Simulation summary

As4SOSe4 (Cm) by DFT-LDA (remark: doubtful) => orientationally averaged effective hole mass (harmonic average) 0.211 m_0
GaBP2 (R3m, No. 160) by GGA-PBEsol (remark: doubtful: the gap is so narrow that the bands may be inverted) => orientationally averaged effective hole mass (harmonic average) 0.260 m_0
Ga2TeS (C2/m, No. 12) by r2SCAN+D3(BJ) => orientationally averaged effective hole mass (harmonic average) 0.342 m_0, maximum phonon frequency at Γ (simulation cell) 336.3 cm⁻¹
K2GeH6 (P-3m1, No. 164) by rMS-RPBEl => orientationally averaged effective hole mass (harmonic average) 1.070 m_0
Mg2Si2PSb3 (C2, No. 5) by r2SCAN+rVV10 => orientationally averaged effective hole mass (harmonic average) 0.235 m_0
AsSI (arsenic sulfoiodide) (P21/m, No. 11) by vdW-DF3-opt1 => orientationally averaged effective hole mass (harmonic average) 0.655 m_0
Sc2InGaO6 (P-3m1) by vdW-DF-C09 => orientationally averaged effective hole mass (harmonic average) 0.661 m_0
NaAlHfO4 (I-4, No. 82) by TM => orientationally averaged effective hole mass (harmonic average) 3.561 m_0
CaCu2SiS4 (I-42m, No. 121) by PBEsol+U+D4 => orientationally averaged effective hole mass (harmonic average) 0.720 m_0, arithmetic mean of the Voigt and Reuss shear moduli 15.13 GPa, Young's modulus (Voigt–Reuss–Hill average) 42.04 GPa, C11 118.2 GPa, C12 79.62 GPa
Li2MgBr2Cl2 (Cmmm, No. 65) by TM (remark: doubtful) => orientationally averaged effective hole mass (harmonic average) 0.875 m_0
Pb4S3Se (C2/m, No. 12) by GGA-PBEsol (remark: doubtful) => orientationally averaged effective hole mass (harmonic average) 0.116 m_0
La2Te3 (lanthanum(III) telluride) (R-3c, No. 167) by r²SCAN => orientationally averaged effective hole mass (harmonic average) 0.637 m_0